## gas-phase reaction Zn(iPr)2 → ZnH(iPr) + propene
transition-state theory on PBE0-D3(BJ) results
remark: not checked against measurements
log10 of the first-order rate coefficient at the high-pressure limit, in s⁻¹, at 200 °C: -7.0
log10 of the first-order rate coefficient at the high-pressure limit, in s⁻¹, at 300 °C: -3.4
log10 of the first-order rate coefficient at the high-pressure limit, in s⁻¹, at 400 °C: -0.9

## gas-phase reaction V(NiPr2)4 → V(NHiPr)(NiPr2)3 + propene
transition-state theory on ωB97M(2)//PBE0-D3(BJ) results
remark: not checked against measurements
log10 of the first-order rate coefficient at the high-pressure limit, in s⁻¹, at 200 °C: -20.0
log10 of the first-order rate coefficient at the high-pressure limit, in s⁻¹, at 300 °C: -14.2
log10 of the first-order rate coefficient at the high-pressure limit, in s⁻¹, at 400 °C: -10.1

## gas-phase reaction WO2(OiPr)2 → WO2H(OiPr) + Me2CO
transition-state theory on ωB97M-V//PBE0-D3(BJ) results
remark: not checked against measurements
log10 of the first-order rate coefficient at the high-pressure limit, in s⁻¹, at 200 °C: -6.2
log10 of the first-order rate coefficient at the high-pressure limit, in s⁻¹, at 300 °C: -2.7
log10 of the first-order rate coefficient at the high-pressure limit, in s⁻¹, at 400 °C: -0.3

## gas-phase reaction Zr(NiPr2)4 → Zr(NHiPr)(NiPr2)3 + propene
transition-state theory on ωB97M(2)//PBE0-D3(BJ) results
remark: not checked against measurements
log10 of the first-order rate coefficient at the high-pressure limit, in s⁻¹, at 200 °C: -17.4
log10 of the first-order rate coefficient at the high-pressure limit, in s⁻¹, at 300 °C: -12.0
log10 of the first-order rate coefficient at the high-pressure limit, in s⁻¹, at 400 °C: -8.3

## gas-phase reaction Bi(iPr)3 → BiH(iPr)2 + propene
transition-state theory on ωB97M-V results
remark: not checked against measurements
log10 of the first-order rate coefficient at the high-pressure limit, in s⁻¹, at 200 °C: -12.4
log10 of the first-order rate coefficient at the high-pressure limit, in s⁻¹, at 300 °C: -7.9
log10 of the first-order rate coefficient at the high-pressure limit, in s⁻¹, at 400 °C: -4.7

## gas-phase reaction HfCp(OtBu)3 → HfCp(OH)(OtBu)2 + Me2C=CH2
transition-state theory on r2SCAN-D4//PBE0-D3(BJ) results
remark: not checked against measurements
log10 of the first-order rate coefficient at the high-pressure limit, in s⁻¹, at 200 °C: -12.4
log10 of the first-order rate coefficient at the high-pressure limit, in s⁻¹, at 300 °C: -8.0
log10 of the first-order rate coefficient at the high-pressure limit, in s⁻¹, at 400 °C: -4.9

## gas-phase reaction ZnH(NH2) → Zn + NH3
transition-state theory on ωB97M(2)//PBE0-D3(BJ) results
remark: not checked against measurements
log10 of the first-order rate coefficient at the high-pressure limit, in s⁻¹, at 200 °C: -18.3
log10 of the first-order rate coefficient at the high-pressure limit, in s⁻¹, at 300 °C: -12.7
log10 of the first-order rate coefficient at the high-pressure limit, in s⁻¹, at 400 °C: -8.8

## gas-phase reaction Ge(NEt2)4 → Ge(NHEt)(NEt2)3 + C2H4
transition-state theory on ωB97M(2)//PBE0-D3(BJ) results
remark: not checked against measurements
log10 of the first-order rate coefficient at the high-pressure limit, in s⁻¹, at 200 °C: -17.0
log10 of the first-order rate coefficient at the high-pressure limit, in s⁻¹, at 300 °C: -11.7
log10 of the first-order rate coefficient at the high-pressure limit, in s⁻¹, at 400 °C: -8.0

## gas-phase reaction SiH3I → SiH2 + HI
transition-state theory on PBE0-D3(BJ) results
remark: not checked against measurements; the saddle lies below the separated products
log10 of the first-order rate coefficient at the high-pressure limit, in s⁻¹, at 200 °C: -17.5
log10 of the first-order rate coefficient at the high-pressure limit, in s⁻¹, at 300 °C: -11.4
log10 of the first-order rate coefficient at the high-pressure limit, in s⁻¹, at 400 °C: -7.2

## gas-phase reaction Se(NHMe)2 → SeH(NHMe) + HN=CH2
transition-state theory on CCSD(T)//PBE0-D3(BJ) results
remark: not checked against measurements
log10 of the first-order rate coefficient at the high-pressure limit, in s⁻¹, at 200 °C: -9.2
log10 of the first-order rate coefficient at the high-pressure limit, in s⁻¹, at 300 °C: -5.2
log10 of the first-order rate coefficient at the high-pressure limit, in s⁻¹, at 400 °C: -2.4

## gas-phase reaction As(OEt)3 → As(OH)(OEt)2 + C2H4
transition-state theory on r2SCAN-D4//PBE0-D3(BJ) results
remark: not checked against measurements
log10 of the first-order rate coefficient at the high-pressure limit, in s⁻¹, at 200 °C: -12.4
log10 of the first-order rate coefficient at the high-pressure limit, in s⁻¹, at 300 °C: -7.9
log10 of the first-order rate coefficient at the high-pressure limit, in s⁻¹, at 400 °C: -4.7

## gas-phase reaction TiCp(NMe2)3 → TiCpH(NMe2)2 + MeN=CH2
transition-state theory on PBE0-D3(BJ) results
remark: not checked against measurements
log10 of the first-order rate coefficient at the high-pressure limit, in s⁻¹, at 200 °C: -11.5
log10 of the first-order rate coefficient at the high-pressure limit, in s⁻¹, at 300 °C: -7.3
log10 of the first-order rate coefficient at the high-pressure limit, in s⁻¹, at 400 °C: -4.4

## the gas-phase reaction GeH3(NHMe) → GeH2 + MeNH2
transition-state theory on ωB97M-V//PBE0-D3(BJ) results
remark: not checked against measurements
log10 of the first-order rate coefficient at the high-pressure limit, in s⁻¹, at 200 °C: -12.2
log10 of the first-order rate coefficient at the high-pressure limit, in s⁻¹, at 300 °C: -7.7
log10 of the first-order rate coefficient at the high-pressure limit, in s⁻¹, at 400 °C: -4.6

## the gas-phase reaction Sc(NMe2)3 → ScH(NMe2)2 + MeN=CH2
transition-state theory on PBE0-D3(BJ) results
remark: not checked against measurements; the saddle lies below the separated products
log10 of the first-order rate coefficient at the high-pressure limit, in s⁻¹, at 200 °C: -3.3
log10 of the first-order rate coefficient at the high-pressure limit, in s⁻¹, at 300 °C: 0.7
log10 of the first-order rate coefficient at the high-pressure limit, in s⁻¹, at 400 °C: 3.4

## the gas-phase reaction GeH3I → GeH2 + HI
transition-state theory on PBE0-D3(BJ) results
remark: not checked against measurements; the saddle lies below the separated products
log10 of the first-order rate coefficient at the high-pressure limit, in s⁻¹, at 200 °C: -8.6
log10 of the first-order rate coefficient at the high-pressure limit, in s⁻¹, at 300 °C: -4.2
log10 of the first-order rate coefficient at the high-pressure limit, in s⁻¹, at 400 °C: -1.4

## gas-phase reaction Pb(OEt)4 → Pb(OH)(OEt)3 + C2H4
transition-state theory on CCSD(T)//ωB97M-V results
remark: not checked against measurements
log10 of the first-order rate coefficient at the high-pressure limit, in s⁻¹, at 200 °C: -12.8
log10 of the first-order rate coefficient at the high-pressure limit, in s⁻¹, at 300 °C: -8.1
log10 of the first-order rate coefficient at the high-pressure limit, in s⁻¹, at 400 °C: -4.8

## gas-phase reaction WO(OiPr)4 → WO(OH)(OiPr)3 + propene
transition-state theory on PBE0-D3(BJ) results
remark: not checked against measurements
log10 of the first-order rate coefficient at the high-pressure limit, in s⁻¹, at 200 °C: -11.0
log10 of the first-order rate coefficient at the high-pressure limit, in s⁻¹, at 300 °C: -6.7
log10 of the first-order rate coefficient at the high-pressure limit, in s⁻¹, at 400 °C: -3.6

## gas-phase reaction ZnH(NiPr2) → ZnH2 + iPrN=CMe2
transition-state theory on r2SCAN-D4//PBE0-D3(BJ) results
remark: not checked against measurements
log10 of the first-order rate coefficient at the high-pressure limit, in s⁻¹, at 200 °C: -3.1
log10 of the first-order rate coefficient at the high-pressure limit, in s⁻¹, at 300 °C: -0.2
log10 of the first-order rate coefficient at the high-pressure limit, in s⁻¹, at 400 °C: 1.9

## gas-phase reaction GeMe3Et → GeHMe3 + C2H4
transition-state theory on PBE0-D3(BJ) results
remark: not checked against measurements
log10 of the first-order rate coefficient at the high-pressure limit, in s⁻¹, at 200 °C: -29.9
log10 of the first-order rate coefficient at the high-pressure limit, in s⁻¹, at 300 °C: -22.4
log10 of the first-order rate coefficient at the high-pressure limit, in s⁻¹, at 400 °C: -17.1

## the gas-phase reaction WHCl3 → WCl2 + HCl
transition-state theory on r2SCAN-D4//PBE0-D3(BJ) results
remark: not checked against measurements; the products need a change of spin
log10 of the first-order rate coefficient at the high-pressure limit, in s⁻¹, at 200 °C: -20.2
log10 of the first-order rate coefficient at the high-pressure limit, in s⁻¹, at 300 °C: -14.1
log10 of the first-order rate coefficient at the high-pressure limit, in s⁻¹, at 400 °C: -9.9

## gas-phase reaction SnH3Me → SnH2 + CH4
transition-state theory on PBE0-D3(BJ) results
remark: not checked against measurements
log10 of the first-order rate coefficient at the high-pressure limit, in s⁻¹, at 200 °C: -10.9
log10 of the first-order rate coefficient at the high-pressure limit, in s⁻¹, at 300 °C: -6.6
log10 of the first-order rate coefficient at the high-pressure limit, in s⁻¹, at 400 °C: -3.5

## the gas-phase reaction SnCl3(OEt) → SnHCl3 + MeCHO
transition-state theory on ωB97M(2)//PBE0-D3(BJ) results
remark: not checked against measurements
log10 of the first-order rate coefficient at the high-pressure limit, in s⁻¹, at 200 °C: -10.3
log10 of the first-order rate coefficient at the high-pressure limit, in s⁻¹, at 300 °C: -6.2
log10 of the first-order rate coefficient at the high-pressure limit, in s⁻¹, at 400 °C: -3.2

## gas-phase reaction SeH(vinyl) → SeH2 + C2H2
transition-state theory on r2SCAN-D4//PBE0-D3(BJ) results
remark: not checked against measurements
log10 of the first-order rate coefficient at the high-pressure limit, in s⁻¹, at 200 °C: -20.2
log10 of the first-order rate coefficient at the high-pressure limit, in s⁻¹, at 300 °C: -14.1
log10 of the first-order rate coefficient at the high-pressure limit, in s⁻¹, at 400 °C: -9.8

## the gas-phase reaction SeH(SH) → Se + H2S
transition-state theory on CCSD(T)//PBE0-D3(BJ) results
remark: not checked against measurements; the saddle lies below the separated products; the products need a change of spin
log10 of the first-order rate coefficient at the high-pressure limit, in s⁻¹, at 200 °C: -4.8
log10 of the first-order rate coefficient at the high-pressure limit, in s⁻¹, at 300 °C: -1.7
log10 of the first-order rate coefficient at the high-pressure limit, in s⁻¹, at 400 °C: 0.5

## the gas-phase reaction GaH2(OtBu) → GaH2(OH) + Me2C=CH2
transition-state theory on r2SCAN-D4//PBE0-D3(BJ) results
remark: not checked against measurements
log10 of the first-order rate coefficient at the high-pressure limit, in s⁻¹, at 200 °C: -10.8
log10 of the first-order rate coefficient at the high-pressure limit, in s⁻¹, at 300 °C: -6.5
log10 of the first-order rate coefficient at the high-pressure limit, in s⁻¹, at 400 °C: -3.4

## gas-phase reaction RhHF2 → RhF + HF
transition-state theory on r2SCAN-D4//PBE0-D3(BJ) results
remark: not checked against measurements; the saddle lies below the separated products; spin-orbit coupling is treated only roughly; the program warned about an electronic state
log10 of the first-order rate coefficient at the high-pressure limit, in s⁻¹, at 200 °C: 1.6
log10 of the first-order rate coefficient at the high-pressure limit, in s⁻¹, at 300 °C: 4.2
log10 of the first-order rate coefficient at the high-pressure limit, in s⁻¹, at 400 °C: 6.0

## gas-phase reaction Pb(NMe2)4 → PbH(NMe2)3 + MeN=CH2
transition-state theory on ωB97M(2)//PBE0-D3(BJ) results
remark: not checked against measurements
log10 of the first-order rate coefficient at the high-pressure limit, in s⁻¹, at 200 °C: -3.2
log10 of the first-order rate coefficient at the high-pressure limit, in s⁻¹, at 300 °C: 0.0
log10 of the first-order rate coefficient at the high-pressure limit, in s⁻¹, at 400 °C: 2.2

## gas-phase reaction Si(NEtMe)(OMe)3 → Si(NHMe)(OMe)3 + C2H4
transition-state theory on ωB97M(2)//PBE0-D3(BJ) results
remark: not checked against measurements
log10 of the first-order rate coefficient at the high-pressure limit, in s⁻¹, at 200 °C: -19.1
log10 of the first-order rate coefficient at the high-pressure limit, in s⁻¹, at 300 °C: -13.4
log10 of the first-order rate coefficient at the high-pressure limit, in s⁻¹, at 400 °C: -9.4

## gas-phase reaction Pb(NEtMe)2 → PbH(NEtMe) + MeN=CHMe
transition-state theory on CCSD(T)//PBE0-D3(BJ) results
remark: not checked against measurements
log10 of the first-order rate coefficient at the high-pressure limit, in s⁻¹, at 200 °C: 0.5
log10 of the first-order rate coefficient at the high-pressure limit, in s⁻¹, at 300 °C: 2.8
log10 of the first-order rate coefficient at the high-pressure limit, in s⁻¹, at 400 °C: 4.5

## gas-phase reaction AsH2Ph → AsH + C6H6
transition-state theory on ωB97M(2)//PBE0-D3(BJ) results
remark: not checked against measurements; the program warned about an electronic state; the products need a change of spin
log10 of the first-order rate coefficient at the high-pressure limit, in s⁻¹, at 200 °C: -7.9
log10 of the first-order rate coefficient at the high-pressure limit, in s⁻¹, at 300 °C: -4.1
log10 of the first-order rate coefficient at the high-pressure limit, in s⁻¹, at 400 °C: -1.5

## gas-phase reaction Sr(NEtMe)2 → SrH(NEtMe) + MeN=CHMe
transition-state theory on PBE0-D3(BJ) results
remark: not checked against measurements; the saddle lies below the separated products
log10 of the first-order rate coefficient at the high-pressure limit, in s⁻¹, at 200 °C: 2.3
log10 of the first-order rate coefficient at the high-pressure limit, in s⁻¹, at 300 °C: 5.3
log10 of the first-order rate coefficient at the high-pressure limit, in s⁻¹, at 400 °C: 6.6

## gas-phase reaction BH2(NHMe) → BH3 + HN=CH2
transition-state theory on ωB97M(2)//PBE0-D3(BJ) results
remark: not checked against measurements; the saddle lies below the separated products
log10 of the first-order rate coefficient at the high-pressure limit, in s⁻¹, at 200 °C: -13.5
log10 of the first-order rate coefficient at the high-pressure limit, in s⁻¹, at 300 °C: -8.8
log10 of the first-order rate coefficient at the high-pressure limit, in s⁻¹, at 400 °C: -5.5